At the HSE06 level, trigonal Cs3SrAs2O6 (space group No. 164) shows a computed single-spin-channel band gap of 4.83 eV.

At the r2SCAN level, monoclinic Y4InSi (space group No. 11) shows a per-atom electron population of the occupied Si(3p) states of 3.2 and an occupied Si 3p band center relative to the Fermi level of -2.28 eV.

According to r2SCAN, orthorhombic UMnAl2 (space group No. 63) has a mean net atomic charge of U from Bader analysis of 0.73 e, a mean net atomic charge of Mn from Bader analysis of -1.70 e and a mean net atomic charge of Al from Bader analysis of 0.48 e.

At the r2SCAN level, trigonal Cr3GaCN (space group No. 164) shows a volume of 10.8 Å³ per atom.

At the r2SCAN level, cubic Lu4Os7Ge6 (space group No. 229) shows a per-atom electron population of the occupied Ge(4s) states of 1.3, an occupied Ge 4s band center relative to the Fermi level of -9.24 eV, a per-atom electron population of the occupied Ge(4p) states of 2.9 and an occupied Ge 4p band center relative to the Fermi level of -3.58 eV.

At the r2SCAN+U+rVV10 level, monoclinic AlCrCl6 (space group No. 5) shows a mean Bader atomic volume of aluminum of 4.1 Å^3, a mean Bader atomic volume of chromium of 9.0 Å^3 and a mean Bader atomic volume of chlorine of 27.4 Å^3.

At the r2SCAN+rVV10 level, triclinic C8H14N4S (space group No. 2) shows a per-atom electron population of the occupied S(3p) states of 4.4 and a DOS-weighted average of E − E_VBM over occupied S 3p states of -1.48 eV.

According to r2SCAN, tetragonal CrNi6Zn (space group No. 123) has a hyperbolic bandwidth of 0.00 eV and an avg. Im ε_inter for λ from 800 to 2500 nm of 62.